Computed values

zircon-type HfO₄Si, Y_Hf–B_Si complex, charge -1, spin 1/2, about Cs symmetry, nucleus: O with 1 B at 1.49 Å and 2 Hf at 2.21 to 2.45 Å, 2.04 Å from the atom with the most spin | r2SCAN on HSE06 geometries (remark: the sign means little, as η is near 1) | ¹⁷O quadrupole coupling constant: 8.61 MHz
pristine Ir(111), band of the skeletal bend at CH bonded to two C and Ir (mixed with the antisymmetric Ir-C stretch of CH bonded to two C and Ir; the 3rd highest in wavenumber of 4 such; one mode per cell) at the reacting site after the step RuCp2 → Ru(C5H5)* + C5H5*, cell area 1.0 nm² | DFT (PBEsol) (remark: such values missed their lab check in r2SCAN+rVV10; the product may have lower forms) | ω_harm: 594 1/cm
Pca2₁ ZrO₂, (011) thin film, -2% biaxial misfit strain, collective polarization reversal passing through the tetragonal structure | r2SCAN+rVV10 | transition-state volume per cation: 33.35 Å^3 | calculated Eg (at the transition state): 4.60 eV
hexagonal GaN, Si_Ga–Sc_Ga complex, charge +1, atom: Sc with 4 N at 2.04 to 2.12 Å, part of the defect | r2SCAN ΔSCF (remark: such values missed their lab check, which had only other elements) | Sc 2p XPS chemical shift vs. Sc on the Ga site (q = 0): 0.56 eV | initial-state Sc 2p binding-energy shift with respect to the Sc_Ga defect with charge 0: 0.58 eV | Sc 2p XPS shift due to final-state effects (referenced to scandium substituting for gallium in the 0 charge state): -0.02 eV
amorphous SiO2 with 4.1 F per nm², C atom (bonded to 3 H and O; one of 4 alike) of intact adsorbed Hf(OMe)4, coverage 0.69 per nm² | PBEsol ΔSCF on r2SCAN+rVV10 geometries (remark: its lab check passed, but had no case like this; one small patch, and a learned potential made the glass; the surface is metastable, as it has a lower form; at best metastable, as a reacted form is lower) | C 1s core ionization energy (relative to the vacuum level of the surface with no adsorbate, calibrated using one experimental peak): 292.28 eV
Si-N bond breaking by H₂F₃⁻(aq) in SiCN modeled as a Si(CH₃)(OH)₂-NHSiH₃ cluster, plus 3 explicit H2O, etchant conc. 1 M, proceeding associatively | ωB97M-V/SMD//B3LYP-D4 (remark: this method missed its lab check; ωB97M-V's Si-N barriers are far below those from measured etch rates) | Gibbs energy of activation at 25 °C taken as the largest increase from the reactants or any preceding minimum: 51.9 kJ/mol | log10 k (Eyring, per bond, k in s⁻¹, 25 °C, 1 M etchant): 3.7 | base-10 logarithm of the second-order rate constant per bond in L/(mol·s) from the Eyring equation at 25 °C and infinite dilution: 3.7
clean (0001)-oriented α-Al₂O₃ surface, N atom (bonded to H, C and Si, and to Al of the surface; one of 2 alike) of intact adsorbed SiH2(NHtBu)2, coverage 0.73 × 10¹⁴ cm⁻² | PBEsol ΔSCF on r2SCAN+rVV10 geometries (remark: not checked against measurements; partly dissociated, with a bond stretched by over 18%; a bond of the surface opens) | core-level N 1s binding-energy shift (relative to N bonded to H, C and Si in gaseous SiH2(NHtBu)2): -0.12 eV
W in Im3̄m, Si impurity on the (110) surface, substitutional Si on a mid-terrace top-layer W site of unreconstructed vicinal (5 4 1̄), 11.6 Å wide terraces, one Si every 8.2 Å along the [11̄1] step direction | DFT (PBEsol) | height relative to the unrelaxed terrace: 0.00 Å | closest Si-W contact: 2.69 Å
Br-terminated Si(100)-(2×1) (one Br per dimer atom), Mo atom (in Cl2MoO2; bonded to 2 O and 2 Cl, and to Br of the surface) of reacted MoO2Cl2 (turned into BrCl2MoO2 (with Br from the slab, on Si)), coverage 0.85 × 10¹⁴ cm⁻² | r2SCAN+rVV10 (remark: other products may be lower) | distance from Mo to its nearest bonded O neighbour: 1.65 Å | maximum Mo–O bond length: 1.87 Å | distance from Mo to its nearest bonded Cl neighbour: 2.30 Å | maximum Mo–Cl bond length: 2.37 Å | adsorbate–substrate bond distance d(Mo–Br): 2.41 Å | height above the topmost non-hydrogen atom of the adsorbate-free surface: 0.9 Å
H-elimination step cyclo[CH₂CH₂CHCHCH₂CHCHCH]* → cyclo[CCHCH₂CH₂CHCHCH₂CH]* + H* on an Pt(111) slab | r2SCAN+rVV10//rev-vdW-DF2 (remark: not checked against measurements) | ΔE_rxn (species adsorbed separately): -0.06 eV
orthorhombic (Pca2_1) Hf₀.₅Zr₀.₅O₂(001) ferroelectric capacitor with Ta-terminated TaN(111) electrodes at zero bias, 8 cation planes thick, ordered alloy, rock-salt TaN strained to fit the film, abrupt single-domain model, polarization counted from cubic fluorite, with 1/2 O added for each outermost cation at its top interface, at the top electrode | r2SCAN+rVV10 (remark: this method missed its lab check; an electrode reconstructed; includes any change in the interface's bonding) | change in electron Schottky barrier height on polarization reversal (P away from minus toward the electrode): -0.39 eV | effective charge-screening length l_eff: -0.028 Å
near-interface Si vacancy bearing 3 H atoms in the Si₃N₄/Si(001) stack, at a depth of 3.8 Å in the Si from interface 1 | HISS (remark: one site in one model; the defect moves or rebonds away from this site; includes a wider rearrangement of the stack; its rebonding leaves an atom further out short of a bond; not checked against measurements) | binding energy of 3 H relative to free atoms (positive = bound), in charge state -1 before and after: 8.85 eV
initially bare β-Si3N4(10-10), then modified (added HF: 0.8 per nm²), recoil ejection of SiF from the surface, whole SiF group kicked along the outward surface normal, 3 Si–N bonds to the surface, group's Si atom 1.58 Å below the topmost atom, 1.32 nm² cell, 0 K | RPBE on r2SCAN geometries (remark: not checked against measurements) | E_removal (neutral SiF to infinite separation, unrelaxed): 10.99 eV
gas-phase oxidative addition Ru(acac)2(CO) + N2H4 → Ru(acac)2(NH2)2(CO), acac: acetylacetonate | ωB97X-D3(BJ) (remark: a species has a lower, rearranged form) | cleaved N-N bond distance in the product: 2.96 Å | Mayer bond order of the broken N–N bond in the product: 0.15 | interatomic distance of the shorter new Ru-N bond in the product: 1.83 Å | Mayer bond order of the shorter newly formed Ru-N bond in the product: 1.38 | length of the longer newly formed Ru–N bond in the product: 1.87 Å | Mayer BO of the longer new Ru-N bond in the product: 1.21
aqueous Hf(OH)F₂-OHf(OH)₃ + F⁻ reaction (Hf–O cleavage, HfO₂ cluster model), 3 added explicit waters, c(etchant) = 1 mol/L, via initial addition of the new group to the metal | PBE0-D3(BJ)/SMD//B3LYP-D4 (remark: this method missed its lab check; the change with temperature is unreliable; the metal has fewer neighbors than in many solids, so may react far more easily than its film; the metal may hold too few waters; ωB97M-V's barriers on metals are below measured ones; forms with a further bridge, which can be much lower, were left out) | log10 k (Eyring, per bond, k in s⁻¹, 80 °C, 1 M etchant): 2.9
clean (1̄11) face of HfO₂ in the monoclinic phase, C atom (in C6H18N3Sn; bonded to 3 H and N; C-N 1.45 Å) of the adsorbed product of the step Sn(NMe2)4 → Sn(NMe2)3* + NMe2*, coverage 0.76 × 10¹⁴ cm⁻² | HSE06 ΔSCF on r2SCAN+rVV10 geometries (remark: its lab check passed, but had no case like this; the product may have lower forms) | C 1s core ionization energy (relative to the vacuum level of the surface with no adsorbate, calibrated using one experimental peak): 290.70 eV
glassy Ga₂O₃, Ga atom (neighbours O at 1.82, 1.83, 1.85 and 1.85 Å; nearest metal Ga at 2.96 Å; 2.15 Å from the defect) at an O vacancy with one H 3.4 Å away (charge 0; as H on metal; the missing O was bonded to 3 Ga; the metals nearest to the vacant site are Ga at 2.2 Å, Ga at 2.4 Å, Ga at 2.6 Å, Ga at 3.1 Å and Ga at 3.3 Å) | LAK on r2SCAN geometries (remark: a learned potential made the glass; this form is never the stable one in HSE06) | integrated s spin density within the atom's PAW sphere: -0.001 electrons | p spin population ρp inside the atom's PAW sphere: -0.002 electrons | d-projected spin population within the atomic PAW sphere: 0.000 electrons
4H-CSi in P6₃mc, Re_Si center, lowest-energy structure taken separately for each charge | hybrid DFT (HSE06) (remark: not checked against measurements) | P_min (q = 0), lowest principal value of the elastic dipole tensor Pij (P > 0 for expansion): 8.3 eV | second-largest principal component of the elastic dipole tensor for charge state 0 (positive if the defect expands the lattice): 9.3 eV | elastic dipole tensor, max. principal value (q = 0, > 0 for expansion): 11.4 eV
Ru(CO)₅ adsorbate on the Al/Ru-terminated RuAl(110) facet | rev-vdW-DF2 (remark: a pose with a barely broken bond is lower; some starts fell apart, so it may be short-lived) | d_max(C-O) within the adsorbate: 1.25 Å
glassy InGaZnO₄, O atom (bonded to 1 In, 1 Ga and 1 Zn; 2.62 Å from the defect) at an O vacancy holding one H (charge -1; as H on metal; the missing O was bonded to 1 In, 2 Ga and 1 Zn; nearest metals Ga at 1.5 Å, Zn at 1.7 Å, In at 2.4 Å, Ga at 2.5 Å and Ga at 2.9 Å) | HSE06 on r2SCAN geometries (remark: such values missed their lab check; a learned potential made the glass; it may ionize in a larger cell; metals trap two of the electrons, and in HSE06 such forms are almost never as stable as charge +1) | C_Q(¹⁷O): 5.61 MHz
clean copper (100) surface, ordered monolayer of the alkyne C8H6 (R-C≡CH → RCC* + ½ H2, R = phenyl), grafting density 4.51 molecules/nm², 2 per simulation cell | rev-vdW-DF2 (remark: this kind of calculation missed its lab check; such changes were mostly too negative) | work function shift relative to the uncoated surface: -1.59 eV
individual Zn adatom on the (2×1) reconstruction of Ge(100) with all dimer atoms singly H-terminated | rev-vdW-DF2 (remark: the same calculation in r2SCAN+rVV10 missed its lab check on barriers) | Ed (hopping, easiest direction): 0.079 eV | adatom migration barrier for hopping in the second most favourable direction: 0.099 eV
anatase-phase TiO₂ (space group I41/amd) with 3.12% of the O atoms replaced by F (1.8×10²¹ cm⁻³), periodic neutral impurities, r2SCAN lattice of the undoped host, spin-orbit coupling neglected | DFT (r2SCAN) (remark: the same calculation in HSE06 missed its lab check) | calculated Δ(EC − EV) on doping for the host-like band edges: 0.137 eV
La₂O₃(0001) (hexagonal phase, clean surface), surface O atom (bonded to 4 La; 1.3 Å below the adsorbate-free surface's top heavy atom; one of 2 alike) beside reacted Si2Cl6 (split into Cl4Si2 (on La and O) and 2 × Cl (on La)), coverage 0.83 × 10¹⁴ cm⁻² | r2SCAN on r2SCAN+rVV10 geometries (remark: other products may be lower) | Bader charge on O in the ground state: -1.35 e | range of initial-state O 1s core-level shifts among like atoms (max − min): 0.06 eV